We ran SOGGA on CsKIn2O2 [Cm] and found that its hole effective mass (harmonic mean over directions) is 1.143 m₀.

We ran PBEsol on HSE06 bands+SOC on chalcopyrite magnesium germanium diarsenide and found that its direction-averaged μ_e at 300 K is 3206 cm²/Vs, its μ_e in the basal plane at 300 K is 3139 cm²/Vs, its 300 K electron mobility along the crystallographic c-axis is 3342 cm²/Vs, its μ_h (300 K, directional average) is 473.9 cm²/Vs, its basal-plane hole mobility at 300 K is 344.1 cm²/Vs and its mobility of holes in the c direction at 300 K is 733.5 cm²/Vs.

When PbSn4GeS2Te4 [Cm] is calculated with HSE06 hybrid DFT, the calculated smallest direct gap is 0.416 eV.

When B2PAs [P-4m2] (at 8 GPa) is calculated with DSH, the calculated smallest direct gap is 1.953 eV.